First-principles data

At the DFT (r2SCAN) level, Tm2O3 (thulium(III) oxide) (No. 167) shows a compression modulus of 166 GPa. Experimentally, Tm2O3 (Ia-3) has a bulk modulus of 130 GPa (293 K).